{"compound": "In2AlN3", "space_group": "Cmc21", "system": "Si on Al's site, in equilibrium with the phases into which the crystal would decompose", "method": "r2SCAN with HSE06 band edges", "remark": "Its formation energy is below zero at every Fermi level, so either the crystal takes up this defect in bulk, or a competing phase that would limit it isn't listed", "formation energy with the Fermi level at midgap [eV]": -1.14}